V2PbBaO7 (Cc) by DD-r²SCANH with spin-orbit coupling → bandgap difference (lowest direct − fundamental, DD-r2SCANH) 0.00 eV
V2Cs5Se6 (P1) by DFT-r2SCAN (remark: the magnetic order is undecided) → largest atomic magnetic moment 1.47 Bohr magnetons, saturation magnetisation μ_0M_s 0.00 T
sulfur(IV) fluoride (P2/c) by r²SCAN+rVV10 → crystallographic density Dx 2.24 g/cm3, atomization energy per atom 3.04 eV/atom
Cs2OTe2 (Cc) by r²SCAN+rVV10 → crystallographic density Dx 4.67 g/cm3, atomization energy per atom 2.98 eV/atom
CAsOF7 (Cm) by DFT-HSE06 → calculated energy gap 7.74 eV
ZnCu6Pd (331) (Fm-3m) by DFT-r2SCAN → surface formation energy 1.67 J m-2
silver metagermanate (P212121), temperature: 300 by Boltzmann equation in PET-MAD, on a structure that the potential relaxed and DFT didn't → coherence fraction κC/κL at 300 K (MLIP, BTE) 28.50 %, MLIP-BTE ratio of four-phonon to total scattering for heat-conducting modes at T = 300 K 13.3 %, phonon mean free path at 50% cumulative lattice thermal conductivity at 300 K (BTE, machine-learning potential) 10.2 nm, BTE-calculated a-axis lattice thermal conductivity κL at T = 300 K using a machine learning potential (MLP) 1.55 W/m-K, MLIP-BTE κl ∥ b at 300 K 1.18 W/m-K, phonon thermal conductivity along the c axis at 300 K from the BTE with an ML potential 1.32 W/m-K
ZrHgCd2 (P4/mmm) by DFT-r2SCAN → formation energy from the elements -0.15 eV/atom
Ba3HfTa2S9 (P63/mmc) by DFT-r2SCAN → volume per atom 24.1 Å³ per atom
lithium permanganate (Cmcm) by DFT-r2SCAN → magnetization M 0.00 μ_B/atom
PdGe2O6 (P-31m) by DFT-HSE06 → magnetization M 0.00 μ_B/atom
tetragonal zirconium(IV) oxide by DFT-r2SCAN → calculated minimum vertical gap between the valence and conduction bands 4.71 eV; vs measured: ZrO2 (tetragonal, P42/nmc): smallest direct gap 5.87 eV (film, nanostructure, 5 nm layers in Al2O3 nanolaminate, Al2O3 absorption subtracted, optical transmission and reflection)
Na2CaO4 (Immm) by r²SCAN+rVV10 → bulk modulus B 54 GPa
Zr2O (P-31m), (11-21) surface by DFT-r2SCAN → surface formation energy 1.72 J m-2
TiRh2MgO6 (Pc) by r²SCAN+U, Reuss's bound at 300 K → bulk modulus at 300 K (Reuss average, r2SCAN+U) 207.4 GPa
ErGa6 (P4/nbm) by isotropic Eliashberg theory in r²SCAN → Tc (isotropic Migdal–Eliashberg) 0.8 K
LaCaNa3N (P3m1), spin-orbit: if heavy by DFT-r2SCAN → electron-phonon resistivity at 300 K along the direction of highest conductivity 44.35 μΩ cm, electrical resistivity anisotropy ratio (max/min) 5.23, phonon-limited resistivity at 77 K from the Ziman formula (r2SCAN, including any spin-orbit correction) 12.29 μΩ cm, d ln ρe-ph/dT at T = 300 K (r2SCAN, SOC-corrected where applicable) 0.352 % per K, Drude relaxation time at 300 K (r2SCAN, with any spin-orbit correction) 6.0 fs, plasma frequency (r2SCAN, with any SOC correction) 3.66 eV
Si3As4 (P21/m), temperature: 300 by Boltzmann equation in PET-MAD, on a structure that the potential relaxed and DFT didn't → coherence fraction κC/κL at 300 K (MLIP, BTE) 0.53 %, MLIP-BTE ratio of four-phonon to total scattering for heat-conducting modes at T = 300 K 8.2 %, phonon mean free path at 50% cumulative lattice thermal conductivity at 300 K (BTE, machine-learning potential) 112.0 nm, BTE-calculated a-axis lattice thermal conductivity κL at T = 300 K using a machine learning potential (MLP) 6.30 W/m-K, MLIP-BTE κl ∥ b at 300 K 28.72 W/m-K, phonon thermal conductivity along the c axis at 300 K from the BTE with an ML potential 2.53 W/m-K
magnesium tin nitride (Pna21) by DFT-r2SCAN → volume per atom 13.9 Å³ per atom
AlBe3PSe3 (010) (Pmn21) by DFT-r2SCAN → surface formation energy 0.52 J m-2
2H-copper aluminum dioxide, temperature: 300, grain: 1000 by DFT-r2SCAN → r2SCAN BTE lattice thermal conductivity along c at 300 K 79.73 W/m-K; vs measured: CuAlO2 (delafossite, R-3m): thermal conductivity 3.5 W/(m K) (298 K)
sulvanite-type copper tantalum telluride, temperature: 900, bands: hse06, doping: 19 by Boltzmann transport with scattering in proportion to the density of states (r²SCAN's bands fitted to HSE06's, with spin-orbit coupling) → Seebeck coefficient at 900 K and an electron concentration of 10¹⁹ cm⁻³ (scattering rate proportional to the DOS) -493 μV/K, thermoelectric power for 10¹⁹ holes/cm³ at 900 K in the DOS scattering model 345 μV/K
CuGdO2 (R-3m) by DFT-r2SCAN → largest atomic magnetic moment 6.86 Bohr magnetons, saturation magnetisation μ_0M_s 0.00 T, energy of the lowest non-ferromagnetic order relative to the ferromagnetic state -4 meV per magnetic atom
BeB2CN4 (Cm) by rev-vdW-DF2 → crystallographic density Dx 2.28 g/cm3, decomposition energy ΔEd (compound minus competing phases) 84 meV/atom
beta-manganous sulfide (211) (F-43m) by r²SCAN+rVV10 → surface formation energy 1.00 J m-2
Al2Be2CSe3 (P-4m2), temperature: 300 by DFT-r2SCAN → r2SCAN BTE lattice thermal conductivity along c at 300 K 36.51 W/m-K, r2SCAN gain in phonon thermal conductivity at 300 K with all elements monoisotopic 24.4 %
RuONCl3 (Cmcm) by optB86b-vdW → crystallographic density Dx 3.23 g/cm3, decomposition energy ΔEd (compound minus competing phases) -20 meV/atom
CrGa5Mn4Ag5Te15 (Cm) by DFT-HSE06 → formation energy from the elements -0.46 eV/atom
monoclinic AlGaO3 (100) (C2/m) by DFT-r2SCAN → ionization potential (IP) 7.11 eV
CsBaP (Pnma) by DFT-r2SCAN → bulk modulus B 22 GPa
SnSb2 (Cmmm) by r²SCAN+rVV10, from the Fermi surface → mean free-carrier plasma frequency ωpl 9.92 eV
ordered Hf2BeGe0.5Si0.5Te (Imm2) by r²SCAN+rVV10 → shear modulus G 48 GPa, Young's modulus of elasticity 115 GPa